Simulation summary

We ran DFT-r2SCAN on Nb₃Si₂ (space group P4/mbm, #127) and found that its energy of formation is -0.71 eV/atom.
When Ti₄Si₃GeS₄ (space group I4̄2m, #121) is calculated with DFT-HSE06 (remark: doubtful: it includes the strain energy of another functional's geometry), the energy of formation is -1.01 eV/atom.
We ran DFT-r2SCAN on La5Si (space group Cmmm) and found that its energy of formation is -0.18 eV/atom.
We ran PET-OMat-S (machine-learned potential) on Ti2CS (space group R3m) and found that its energy of formation is -1.24 eV/atom.
We ran rVV10 on orthorhombic CuGeO3 (space group Pmma) (remark: not the ground state) and found that its energy of formation is -1.28 eV/atom.
We ran DFT-r2SCAN on BaMnZnF₆ (space group P312, #149) and found that its energy of formation is -3.21 eV/atom.
When HgIn₂Se₂ (space group R3̄m, #166) is calculated with mBEEF, the energy of formation is -0.46 eV/atom.
When HfZrAg (space group I4mm) is calculated with PET-OMat-S (machine-learned potential), the energy of formation is -0.13 eV/atom.